Calculated properties

PBEsol predicts that Re replacing Hg (Re_Hg) in cinnabar-type HgSe (1 of 12 replaced) has a net spin moment of the cell of 1.088 μB and a largest spin moment on one atom of 0.668 μB. r2SCAN gives Be substituting for Li (site 2 of 2) in hexagonal LiO (space group P63/mmc) (1 in 16) a net spin moment of the cell of 1 μB and a largest spin moment on one atom of 0.406 μB. r²SCAN+rVV10 gives Co substituting for Nb in LiNbO2 (space group P63/mmc) (12.5% Co) a net spin moment of the cell of 4 μB and a largest spin moment on one atom of 2.457 μB. r2SCAN predicts that Si replacing P (Si_P) (next to 4 Al) in InGaAl₂P₄ (space group P222₁) (1 of 16 replaced) (remark: doubtful) has a net spin moment of the cell of 0.285 μB and a largest spin moment on one atom of 0.077 μB.